With r2SCAN+rVV10, we obtain for glassy S85Ge15 (remark: a learned potential made the glass) a mean Z*_Ge of 2.37 e and a mean Z*_S of -0.42 e.

With r2SCAN+rVV10, we obtain for glassy Ge40S24Se23As13 (remark: a learned potential made the glass) a ρ of 4.133 g/cm3, a Young modulus of 27.696 GPa, a CN_avg of 2.896, a mean bond length ⟨d⟩ of 2.387 Å and a formation energy per atom of -0.130 eV atom⁻¹.